DFT results

formula, system, theory, remark, "E_a(D) of the defect (q = +1, 100–400 °C) [eV]", log10 of the Arrhenius prefactor of the diffusivity in cm²/s for charge +1 between 100 and 400 °C
H interstitial in amorphous In-Si-Zn-O (In:Si:Zn = 3:1:2), S3 (145-atom structural model), HISS + transition-state theory with r2SCAN prefactors, "a learned potential made the glass; the activation energy is too high, to judge by measurements on In-Ga-Zn oxides", 1.14, -2.0